First-principles data

With PET-OMat-S (machine-learned potential), we obtain for the Ta-Nb-Co-Ag compound TaNbCo₂Ag₄ (P4̄m2) a lowest zone-center optical phonon frequency (negative if imaginary) of 77.38 cm^-1.

With PET-OMat-S+D3(BJ) (machine-learned potential), we obtain for AuScBrI₃ (P1) a lowest zone-center optical phonon frequency (negative if imaginary) of 17.95 cm^-1.

Calculations on Ta₂ZnC (tantalum zinc carbide) (R3̄m) with HSE06 yield a lowest zone-center optical phonon frequency (negative if imaginary) of 115.0 cm^-1.

With MACE-MPA-0 (machine-learned potential), we obtain for the V-Pd-Pt compound V₄Pd₃Pt (Fmm2) a lowest zone-center optical phonon frequency (negative if imaginary) of 74.93 cm^-1.

With PET-OMat-S (machine-learned potential), we obtain for Y₃Ni₄As₄ (yttrium nickel arsenide) (Immm) a lowest zone-center optical phonon frequency (negative if imaginary) of 48.12 cm^-1.

Calculations on VTaGe (I4/mmm) with MACE-MPA-0 (machine-learned potential) yield a lowest zone-center optical phonon frequency (negative if imaginary) of 95.30 cm^-1.

With MACE-MPA-0 (machine-learned potential), we obtain for LuOH (F4̄3m) a lowest zone-center optical phonon frequency (negative if imaginary) of 276.9 cm^-1.

Calculations on the Mn-Co-Pt-Ni compound MnCoPt₂Ni₂ (P2/m) with PBEsol yield a lowest zone-center optical phonon frequency (negative if imaginary) of 71.74 cm^-1.